First-principles data

mTASK run on Ba2ScBiPb2O9 (Cmmm) finished: median energy of the optical transitions = 6.405 eV
AM05 run on Sn3P4 (P-43m, #215), +1.6% isotropic strain within the (111) plane finished: median energy of the optical transitions = 3.282 eV
SG4 run on Sr2SH2 (P-3m1, #164), sheared by +6.75% between the [1-100] and [0001] axes finished: median energy of the optical transitions = 6.293 eV, energy relative to the unstrained cell = 9.270 meV/atom, shear stress = 2.151 GPa
G0W0+BSE run on Na2Se5 (C2/m, #12), sheared by +2.25% between the [001] and [010] axes finished: median energy of the optical transitions = 3.407 eV